DFT results

formula  space group  case  experimental value  theory  remark  result
NbWMo2  F-43m  (110) surface, 4.5 Å film  -  r2SCAN  -  surface formation energy 2.94 J m-2
PtAu3 intermetallic  P4/mmm, No. 123  -  -  HSE06  doubtful: it includes the strain energy of another functional's geometry  formation enthalpy 0.01 eV/atom
Si3C2Ge  Pmn21, No. 31  -  -  PET-MAD-S 1.6 (machine-learned potential)  -  compression modulus 152 GPa
rhombohedral Ni3Se2  -  (10-10)-oriented surface, 8.6 Å slab  -  r2SCAN  -  electronic density of states near the Fermi level (within about 0.2 eV) 0.582 states/eV per atom
TiPt3SSe7  Cm  neutral Pt vacancy (site 1 of 3), 24-atom cell  -  HSE06+D3(BJ)  -  computed energy gap between occupied and unoccupied states 0.037 eV
BaMoF6 (barium molybdenum fluoride)  R-3m, No. 166  (11-20)-oriented surface, 3.7 Å slab  -  HISS  -  EA 3.94 eV
Ta2Mo intermetallic  C2/m, No. 12  (100)-oriented surface, 8.0 Å slab  -  PBEsol  -  surface formation energy 3.23 J m-2
Hf2GaAl3 intermetallic  R-3m, No. 166  Sc dopant on a Hf site, 1 out of 8  -  HSE06  -  substitution energy E_sub -0.15 eV
Ta3Al intermetallic  -  thin (010)-oriented layer, about 10 Å thick, orientation given in the ordered crystal's axes, with silicon in place of the outermost aluminum  -  PBEsol  -  average distance from each atom to its closest neighbor 2.738 Å; thickness between the outermost atoms 7.046 Å; nearest-neighbor distance between a substituted site and the rest of the film 2.761 Å
HfTiSe2Te2  P-3m1, No. 164  neutral Se on the Te site, cell size N_atoms = 54  -  r2SCAN+D3(BJ)  -  electronic density of states near the Fermi level (within about 0.4 eV) 0.437 states/eV per atom
Mg3HfZr12  P4/mmm  neutral Mg-on-Zr antisite (site 5 of 5), 32-atom cell  -  PBEsol  -  electronic density of states near the Fermi level (within about 0.4 eV) 1.115 states/eV per atom
Y2PtAl intermetallic  P4/mmm, No. 123  (110)-oriented surface, 7.5 Å slab  -  MACE-MPA-0 (machine-learned potential)  -  surface formation energy 0.98 J m-2
ZnHfN2 (zinc hafnium nitride)  P3m1, No. 156  Si dopant on a N site (6-fold site), 1 out of 18  -  optB86b-vdW  -  net magnetic moment of the simulation cell (spin only) 0.999 Bohr magnetons; maximum local spin moment 0.195 Bohr magnetons
Fe4Al3Si (iron aluminum silicide)  P4/mmm, No. 123  (110)-oriented surface, 7.9 Å slab  -  PBEsol  -  work function φ 4.77 eV
Mo9NiSi6 (molybdenum nickel silicide)  C2, No. 5  neutral Si on the Mo site (15-fold site), 32-atom supercell, referenced to the pure elements  -  r2SCAN  -  E_f 1.74 eV
WRu2Ga intermetallic  P4/mmm, No. 123  (110)-oriented surface, 4.2 Å slab  -  r2SCAN  -  electronic density of states near the Fermi level (within about 0.2 eV) 0.757 states/eV per atom
Hf2N2O  C2/m, No. 12  -  -  HSE06@PBE  -  computed largest energy gap near the Fermi level 3.217 eV; computed energy gap between occupied and unoccupied states 3.217 eV
HfZrSi4 (hafnium zirconium silicide)  P-1, No. 2  -  -  rSCAN  doubtful: it includes the strain energy of another functional's geometry  formation enthalpy -0.62 eV/atom
Mn2AuN (manganese gold nitride)  R-3m, No. 166  -  -  PBEsol+DMFT  -  largest persistent d-electron local moment in the paramagnet 3.954 Bohr magnetons; max. instantaneous d moment 4.072 Bohr magnetons
YZr4N4 (yttrium zirconium nitride)  I4/m, No. 87  (001)-oriented surface, 6.8 Å slab  -  mBEEF  doubtful: it includes the strain energy of another functional's geometry  surface formation energy 1.29 J m-2
YSc4AlN6 (yttrium scandium aluminum nitride)  Pm, No. 6  neutral N monovacancy (next to 6 Sc), 24-atom supercell, referenced to the pure elements  -  r2SCAN  -  E_f 4.27 eV
In6Al2P5As3  P1, No. 1  -  -  HSE06  -  computed largest energy gap near the Fermi level 1.452 eV; computed energy gap between occupied and unoccupied states 1.452 eV
MgCd5S5Se  P3m1, No. 156  Sb dopant on a Se site, 1 out of 4  -  rev-vdW-DF2  doubtful: the moment doesn't fit the electron count, so bands are partly filled on this k-mesh  net magnetic moment of the simulation cell (spin only) 0.556 Bohr magnetons; maximum local spin moment 0.130 Bohr magnetons
Sc3SiC  Pm-3m  neutral C vacancy, 35-atom cell  -  optB88-vdW  -  electronic density of states near the Fermi level (within about 0.4 eV) 0.602 states/eV per atom
TiNb2Ru3 intermetallic  P4/mmm, No. 123  (110)-oriented surface, 10.7 Å slab  -  HSE06  -  work function φ 4.50 eV
MgY2Pd3Al4 intermetallic  P-4m2, No. 115  Pt dopant on a Pd site (8-fold site), 1 out of 12  -  HSE06  -  substitution energy E_sub -0.62 eV
Zr4I4Br3Cl  P1, No. 1  -  -  rVV10  -  computed E_gap 0.31 eV
GaN (gallium nitride)  P-6m2, No. 187  -  GaN (P63mc): band gap = 3.4 eV (bulk)  HSE06  -  computed E_gap 2.60 eV
RuH (ruthenium hydride)  Fm-3m, No. 225  (110)-oriented surface, 5.6 Å slab  -  PBEsol+DMFT  -  largest persistent d-electron local moment in the paramagnet 0.268 Bohr magnetons; max. instantaneous d moment 1.622 Bohr magnetons; quasiparticle mass enhancement 1/Z 1.313
Pd3Ni7 intermetallic  C2/m, No. 12  (110)-oriented surface, 10.4 Å slab  -  HSE03  -  net magnetic moment μ 0.74 μB/atom
BiIn3Te6  -  neutral Te-on-In antisite (6-fold site) in a sheet, 40-atom cell  -  HSE06  doubtful  work function φ 4.18 eV
SrMgPt2Zn  I-4m2  Y substituting for Sr, 1 in 5  -  PET-OMAD-S (machine-learned potential)  -  substitution energy E_sub -0.53 eV